Calculated properties

We ran LDA on RbCu2Cl2I in P21/m (remark: doubtful: it includes the strain energy of another functional's geometry) and found that its E_f is -1.03 eV/atom.